Computed values

At the r²SCAN shifted to the HSE06 gap level, NpLuO4 (#166) shows a computed onset above band gap of 0.36 eV, an onset of direct absorption at 10 per μm of 3.09 eV, a direct absorption at 589 nm of 0.00 per μm and an efficiency of an ideal solar cell 0.5 μm thick by direct absorption of 6.5 %.
According to r²SCAN+U, NpSc2FeO8 (#65) has a hole mass (along c) of 1.8 m_e, a hole mass (along a) of 3.7 m_e and a hole mass (along b) of 8.8 m_e.
According to r²SCAN+U, CrLuO4 (#98) has an electron effective mass of 3.90 electron masses.
At the r²SCAN level, Mn6YbGe6 (#38) shows a states at the Fermi level per eV per atom of its element (Yb 5d) of 0.32, a states at the Fermi level per eV per atom of its element (Yb 4f) of 0.78, a states at the Fermi level per eV per atom of its element (Mn 3d) of 0.46, a states at the Fermi level per eV per atom of its element (Ge 4s) of 0.021 and a states at the Fermi level per eV per atom of its element (Ge 4p) of 0.16.
According to HSE06, Cu3Ba6N5 (#105) has a computed band gap of 1.29 eV.
According to r²SCAN+U, LaCeO2Cl2 (P4mm) has a magnetisation of 0.10 T.
At the r²SCAN level, PtRh4Mg5 (#123) shows a bulk modulus of 130 GPa.
At the r²SCAN+rVV10 level, AcYK2Se4 (#10) shows a volume of 31.3 Å³ per atom.
According to r²SCAN+rVV10, PtLa2Se (#194) has a permittivity at 633 nm (ε1) of 2.4 and a permittivity at 633 nm (ε2) of 6.4.
According to HSE06, Sn2In3Au4Sb (#156) has a computed band gap of 0.00 eV.
At the r²SCAN level, AlHgIO6 (#163) shows a nearest neighbours (I–O) of 1.88 Å, a nearest neighbours (Al–O) of 1.91 Å and a nearest neighbours (Hg–O) of 2.38 Å.
At the r²SCAN+U level, V2CoBaO8 (#147) shows an elastic constant (C15) of 4.6 GPa.